Calculated properties

At the r²SCAN level, the La-Au-In compound La2Au2In (P4/mbm, #127) shows an average Bader volume of La of 22.7 Å^3, an average Bader volume of Au of 28.7 Å^3 and an average Bader volume of In of 31.1 Å^3. According to r²SCAN, magnesium indium tantalum nitride (Mg2InTaN4) (I-42m, #121) has an In 5s orbital occupancy per atom of 0.8, a centroid of the occupied In 5s PDOS (E_VBM = 0) of -6.21 eV, an In 5p orbital occupancy per atom of 1.1, a centroid of the occupied In 5p PDOS (E_VBM = 0) of -2.71 eV, a Ta 5d orbital occupancy per atom of 2.9 and a centroid of the occupied Ta 5d PDOS (E_VBM = 0) of -2.68 eV. According to r²SCAN, the La-Ni-Ag-Sn compound LaNiAgSn2 (P4/nmm, #129) has a L* of 74, a colour parameter a* of -2, a CIELAB b* of 6 and a CIELAB chroma of 6. According to r²SCAN, the Sr-Cu-Ga-Al compound Sr2Cu3GaAl4 (P-4m2, #115) has a mean atoms-in-molecules (AIM) charge on Sr of 1.33 e, a mean atoms-in-molecules (AIM) charge on Cu of -1.58 e, a mean atoms-in-molecules (AIM) charge on Ga of -1.27 e and a mean atoms-in-molecules (AIM) charge on Al of 0.84 e. At the r²SCAN level, the Mn-Ni-Pd compound MnNiPd6 (P4/mmm, #123) shows a Mn 3d orbital occupancy per atom of 5.4, a barycentre of the filled part of the Mn 3d band referenced to the Fermi energy of -2.94 eV, a Ni 3d orbital occupancy per atom of 8.7, a barycentre of the filled part of the Ni 3d band referenced to the Fermi energy of -1.97 eV, a Pd 4d orbital occupancy per atom of 9.3 and a barycentre of the filled part of the Pd 4d band referenced to the Fermi energy of -2.81 eV. According to r²SCAN, the Ti-V-Ga compound Ti2VGa3 (Immm, #71) has a Ti 3d orbital occupancy per atom of 2.9, a barycentre of the filled part of the Ti 3d band referenced to the Fermi energy of -1.41 eV, a V 3d orbital occupancy per atom of 3.9, a barycentre of the filled part of the V 3d band referenced to the Fermi energy of -1.45 eV, a Ga 4s orbital occupancy per atom of 1.1 and a barycentre of the filled part of the Ga 4s band referenced to the Fermi energy of -6.73 eV. At the r²SCAN+SOC level, AlPSe4 (I222, #23) shows a valence-band spin splitting of 25 meV, a spin splitting ΔCB of 0.00 meV and a conduction-band spin-splitting coefficient α of 0.05 eV Å. According to r²SCAN, calcium scandium iridium oxide (Ca2ScIrO6) (P21/c, #14) has an Ir magnetic moment of 0.84 μB. At the r²SCAN level, sodium scandium plutonium oxide (Na2ScPuO6) (R-3, #148) shows a magnitude of the spin contribution to the plutonium magnetic moment in the presence of SOC of 1.06 μB. According to r²SCAN, Sc3HfC2S2 (P3m1, #156) has a bulk modulus of 145 GPa. According to r²SCAN, MgCO3 (Pnma) has a C–O nearest-neighbor distance of 1.28 Å and a Mg–O nearest-neighbor distance of 2.07 Å. According to r²SCAN, NaAuS4O14 (P21/c) has a shear modulus of elasticity of 9.7 GPa, an elastic modulus of 24.5 GPa, a ν of 0.26, a crystal density of 3.22 g/cm3, a bulk modulus of 15.5 GPa and an A^U of 2.1.